Simulation summary

Q: What does LDA give for a two-dimensional crystal of WVS4 (Pmmn, no. 59) (1L)?
A: The WF is 5.9 eV.

Q: What does PBE+rVV10L give for a two-dimensional crystal of SnO2 (P-3m1, no. 164) (thickness of 3 layers)?
A: The conduction band minimum below the vacuum level is 6.2 eV.
Experimentally, SnO2 (P42/mnm) has an electron affinity of 4.3 eV.

Q: What does LDA give for Fe2CoNi (P4/mmm, no. 123) (remark: without LO-TO splitting)?
A: The maximum zone-center phonon frequency (no LO-TO splitting) is 260 1/cm.

Task: estimate the PBEsol result for double perovskite MgLa2TiO6(010) surface (t_film = 8.4 Å).
Answer: ionization potential (IP) 5.9 eV

Task: estimate the r²SCAN+D3(BJ) result for tetradymite (Bi2Te2S) (R-3m, no. 166).
Answer: cell parameter a 4.255 angstrom, cell length c 30.41 angstrom, density 7.368 g/cm³, mean nearest-neighbor separation 3.015 angstrom and avg. interlayer spacing 10.14 angstrom
As measured, it has a = 4.238, c = 29.589 Å (tetradymite) and a density of 7.4 g/cm³ (tetradymite, specific gravity of mineral).

Q: What does WC give for ordered Ga0.75Al0.25As(11-20) surface (P3m1, no. 156) (t_film = 6.0 Å)?
A: The ionization potential (IP) is 5.3 eV.

Task: estimate the optB86b-vdW result for a neutral K vacancy (VK) (7-fold site) in K2PO3F (Pnma, no. 62) (28-atom supercell, referenced to the pure elements) (remark: doubtful: it includes the strain energy of another functional's geometry).
Answer: defect formation energy 5.3 eV

Q: What does PBE give for ordered GaSb0.5As0.5 (P3m1, no. 156)?
A: The calculated highest occupied to lowest unoccupied eigenvalue gap is 0.000 eV.